DFT results

formula & space group & case & method & result \\
\hline
Co2Ir4GaAl & P4/mmm & - & MACE-MPA-0 (machine-learned potential) & formation enthalpy -0.23 eV/atom \\
SrP₂PtO₆ & R-3 & cell parameters taken from SrB₂PtO₆ & DFT (r2SCAN) & strong-absorption onset (α = 10 μm⁻¹) 2.869 eV; reflectivity R(λ = 589 nm) 18.52 %; refractive index at 589 nm 2.431; imaginary part of the refractive index at 589 nm 0.405; refractive index at 193 nm 1.758; imaginary part of the refractive index at 193 nm 1.112 \\